First-principles data

Crystal, Space group, Theory, N(E_F) [per eV per atom]
AuTeO4, Cmmm, r2SCAN+rVV10, 0.37
Ti3IrGa2, C2/c, DFT (r2SCAN), 0.70
Ac3V2N6, I4/mmm, DFT (r2SCAN), 0.23
FeV3S6, P6322, DFT (r2SCAN), 0.41
Ca2RhGa12, P4/mmm, DFT (r2SCAN), 0.29
YScAl2, P4/mmm, DFT (r2SCAN), 0.36
CaIrZnSn, C2/m, DFT (r2SCAN), 0.48
Ag4Br2Cl5, P-1, r2SCAN+rVV10, 0.45
Y5Sn4, Pnma, DFT (r2SCAN), 0.47
YFeB14, Imma, DFT (r2SCAN), 0.086
Sr2MnCmO6, P21/c, r2SCAN+U, 0.31
Ca2Rh4ZnSb3, P-4m2, DFT (r2SCAN), 0.52
Y5Ir4Zn, P4/mmm, DFT (r2SCAN), 0.33
Ni6SnSe2, I4mm, DFT (r2SCAN), 0.50
Pt12ZnSb3, P4/mmm, DFT (r2SCAN), 0.41
La6AuZn, I4/mmm, DFT (r2SCAN), 0.81
V2GaN, R-3m, DFT (r2SCAN), 0.62
Sc2Zn2Ga, C2/m, DFT (r2SCAN), 0.75
TiNb6Mo, Cmmm, DFT (r2SCAN), 1.21
Sr5Si6, Cmmm, DFT (r2SCAN), 0.49
Ti3MoAl, Cmcm, DFT (r2SCAN), 0.96
ZrNbBi, I4/mmm, DFT (r2SCAN), 0.52
Ba2NbOS3, Immm, DFT (r2SCAN), 0.20
Zr10Al3Sb3, P-62m, DFT (r2SCAN), 0.46
Ag2ZnSn, P4/mmm, DFT (r2SCAN), 0.29
MgAuIn, F-43m, DFT (r2SCAN), 0.38
vanadium(IV) selenide, C2/m, r2SCAN+rVV10, 0.47
PtCu4Au5, P4/mmm, DFT (r2SCAN), 0.32
Sc2Ir2Ga3, C2/m, DFT (r2SCAN), 0.46
Ca5Au, Pnma, DFT (r2SCAN), 0.99
K2AgNiBr6, I4/m, r2SCAN+U+rVV10, 0.095
Ca2PaRh2, C2/c, DFT (r2SCAN), 0.67